First-principles data

Task: estimate the rVV10 result for W2SeTe3 in P-6m2 (P3m1 order with 0% unlike pairs).
Answer: G_Hill 30.18 GPa, aggregate Young's modulus Y (VRH) 73.49 GPa, frequency of the highest optical mode at Γ in the computed cell 269.4 1/cm, E_rel (reference: P3m1 ordering, 7% unlike pairs) 1.940 meV per atom and polycrystalline Poisson's ratio ν (Hill average) 0.218

Q: What does SevenNet-l3i5+D3(BJ) (machine-learned potential) give for hexagonal AlB5As6 in P-6m2?
A: The G_Hill is 21.91 GPa, the aggregate Young's modulus Y (VRH) is 56.93 GPa, the single-crystal elastic constant C11 is 214.1 GPa, the single-crystal elastic constant C12 is 122.0 GPa, the single-crystal elastic constant C13 is -9.72 GPa and the single-crystal elastic constant C33 is 27.52 GPa.

Q: What does PET-OMat-S (machine-learned potential) give for La2RuAlO6 in P4/mmm?
A: The G_Hill is 59.49 GPa, the aggregate Young's modulus Y (VRH) is 161.2 GPa, the single-crystal elastic constant C11 is 314.4 GPa, the single-crystal elastic constant C12 is 157.7 GPa, the single-crystal elastic constant C13 is 91.22 GPa and the single-crystal elastic constant C33 is 361.0 GPa.

Task: estimate the PET-OMat-S (machine-learned potential) result for ZrMo2N3 in P6322.
Answer: G_Hill 151.5 GPa, aggregate Young's modulus Y (VRH) 386.9 GPa, single-crystal elastic constant C11 410.1 GPa, single-crystal elastic constant C12 196.8 GPa, single-crystal elastic constant C13 203.0 GPa and single-crystal elastic constant C33 624.1 GPa

Q: What does Stillinger-Weber (force field) give for rhombohedral Hg3ZnSeTe3 in R3m?
A: The G_Hill is 17.49 GPa, the aggregate Young's modulus Y (VRH) is 46.83 GPa, the single-crystal elastic constant C11 is 73.81 GPa, the single-crystal elastic constant C12 is 36.80 GPa, the single-crystal elastic constant C13 is 34.13 GPa and the single-crystal elastic constant C33 is 77.22 GPa.

Q: What does SevenNet-l3i5 (machine-learned potential) give for Ti2MnIr in P4/mmm?
A: The G_Hill is 51.63 GPa, the aggregate Young's modulus Y (VRH) is 140.5 GPa, the single-crystal elastic constant C11 is 227.2 GPa, the single-crystal elastic constant C12 is 160.2 GPa, the single-crystal elastic constant C13 is 132.3 GPa and the single-crystal elastic constant C33 is 210.8 GPa.

Task: estimate the PET-MAD-S 1.6 (machine-learned potential) result for Tl2As2HfS6 in P-3.
Answer: G_Hill 14.60 GPa, aggregate Young's modulus Y (VRH) 37.92 GPa, single-crystal elastic constant C11 76.11 GPa, single-crystal elastic constant C12 34.57 GPa, single-crystal elastic constant C13 15.80 GPa and single-crystal elastic constant C33 32.35 GPa

Q: What does MACE-MPA-0 (machine-learned potential) give for rhombohedral PFeNi2O6 in R3?
A: The G_Hill is 98.96 GPa, the aggregate Young's modulus Y (VRH) is 256.6 GPa, the single-crystal elastic constant C11 is 367.1 GPa, the single-crystal elastic constant C12 is 147.0 GPa, the single-crystal elastic constant C13 is 133.6 GPa and the single-crystal elastic constant C33 is 334.1 GPa.